At the revTPSS level, InGaAl2O6 [R3] shows a theoretical minimum direct energy gap of 3.450 eV.